{"compound": "ScCo2Sn", "space_group": "Fm-3m", "system": "+1.5% biaxial strain in the (001) plane", "method": "DFT-PBEsol", "remark": "without LO-TO splitting", "highest optical phonon frequency at Γ [cm^-1]": 271}
{"compound": "InAl3Sb3As", "space_group": "P3m1, no. 156", "method": "hybrid DFT (HSE06)", "calculated band-gap energy [eV]": 0.38}
{"compound": "Nb3CN2", "space_group": "I4/mmm", "method": "DFT-PBEsol", "minimum optical phonon frequency ω_min at the Γ point (imaginary modes negative) [cm^-1]": 126.6}
{"compound": "LaPd2Ga3", "space_group": "P6/mmm", "method": "MACE-MPA-0 (machine-learned potential)", "ΔHf [eV atom⁻¹]": -0.77}
{"compound": "ordered Sn0.6Si0.3Ge0.1", "space_group": "R3m, no. 160", "system": "at a pressure of 1.5 GPa", "method": "DFT-PBEsol", "remark": "without LO-TO splitting", "highest optical phonon frequency at Γ [cm^-1]": 366}
{"compound": "NaCl-type InP", "system": "uniaxial ε_[111] = -2.25%, ε⊥ = 0", "method": "DFT (LDA)", "minimum optical phonon frequency ω_min at the Γ point (imaginary modes negative) [cm^-1]": 188.5}
{"compound": "hcp V", "space_group": "P63/mmc, no. 194", "method": "DFT (LDA)", "density of states within about 0.2 eV of the Fermi energy [states/eV per atom]": 1.607, "mean carrier speed at the Fermi energy [10⁵ m/s]": 3.564, "E − E_bcc [meV atom⁻¹]": 275.4}
{"compound": "Ca3Al2O6", "space_group": "I4/mmm, no. 139", "system": "at a pressure of 6 GPa", "method": "DFT (r2SCAN)", "calculated minimum direct energy gap [eV]": 3.310}
{"compound": "cubic NiP2", "method": "hybrid DFT (HSE06)", "calculated band-gap energy [eV]": 0.00, "measured": "NiP2 (monoclinic, C2/c): band gap = 0.5 eV (polycrystal, thermal gap extrapolated to 0 K, resistivity vs temperature)"}
{"compound": "Sr2CdO3", "space_group": "P-3m1", "method": "DFT (LDA)", "remark": "doubtful: it includes the strain energy of another functional's geometry", "ΔHf [eV atom⁻¹]": -2.44}
{"compound": "Si3GeSn2", "space_group": "P3m1", "method": "DFT (LDA)", "ΔHf [eV atom⁻¹]": 0.12}
{"compound": "Mg3BN3", "space_group": "P63/mmc", "system": "-1% biaxial strain in the (0001) plane", "method": "DFT-PBEsol", "calculated band-gap energy [eV]": 1.40}
{"compound": "Cd3In3P3Se2S", "space_group": "Cm, no. 8", "system": "at a pressure of 1 GPa", "method": "hybrid DFT (HSE06)", "minimum optical phonon frequency ω_min at the Γ point (imaginary modes negative) [cm^-1]": 45.93}
{"compound": "HfV2C3", "space_group": "P-3m1", "method": "DFT (r2SCAN)", "cell volume per atom [Å³ per atom]": 10.1}
{"compound": "AlB2N3", "space_group": "I-4m2", "system": "+1% biaxial strain in the (001) plane", "method": "PET-OMat-S (machine-learned potential)", "cell volume per atom [Å³ per atom]": 7.5}
{"compound": "Ag2InGaSe4", "space_group": "I-4", "method": "DFT (r2SCAN)", "minimum optical phonon frequency ω_min at the Γ point (imaginary modes negative) [cm^-1]": 24.10}
{"compound": "Cu2HgPbSe4", "space_group": "I-42m, no. 121", "method": "hybrid DFT (HSE06)", "cell volume per atom [Å³ per atom]": 25.6}
{"compound": "rutile-type ZrO2", "space_group": "P42/mnm, no. 136", "system": "(001)-plane biaxial strain: +3%", "method": "PET-MAD-S 1.6 (machine-learned potential)", "elastic strain energy [meV atom⁻¹]": 22.70, "average in-plane stress (tensile positive) [GPa]": 9.037}
{"compound": "AgCuSn", "space_group": "Amm2", "method": "DFT (r2SCAN)", "density of states within about 0.2 eV of the Fermi energy [states/eV per atom]": 0.311, "mean carrier speed at the Fermi energy [10⁵ m/s]": 10.24, "direction-averaged Drude plasma frequency [eV]": 7.652, "(ρλ)_avg over directions [10⁻¹⁶ Ω m²]": 10.03}
{"compound": "TiSiC2", "space_group": "P63mc, no. 186", "method": "DFT-PBEsol", "ΔHf [eV atom⁻¹]": -0.10}
{"compound": "Ti3TaSi2", "space_group": "Cmmm", "method": "AM05", "density of states within about 0.2 eV of the Fermi energy [states/eV per atom]": 0.805}
{"compound": "BaAu2Cu3", "space_group": "P6/mmm", "method": "DFT (LDA)", "density of states within about 0.2 eV of the Fermi energy [states/eV per atom]": 0.392}
{"compound": "Sc2GaAl2N5", "space_group": "R3m, no. 160", "system": "keeping the Sc2InAl2N5 lattice", "method": "DFT (r2SCAN)", "calculated band-gap energy [eV]": 1.15}
{"compound": "Ba3O2Se", "space_group": "P-3m1, no. 164", "method": "MACE-MPA-0 (machine-learned potential)", "bulk modulus B [GPa]": 49}